{"formula": "matlockite lead chloride fluoride", "observed": "density = 7.05 g/cm³ (tetragonal, 298 K)", "xc": "rev-vdW-DF2", "ρ_calc [g cm⁻³]": 7.09, "E_compound − E_competing phases [meV per atom]": -39}
{"formula": "Pd5In4Ga", "sg": "P4/mmm", "xc": "r²SCAN", "ρ_calc [g cm⁻³]": 10.45, "E_compound − E_competing phases [meV per atom]": 31, "atomisation energy per atom [eV atom⁻¹]": 3.85, "density of states at the Fermi energy [per eV per atom]": 0.33}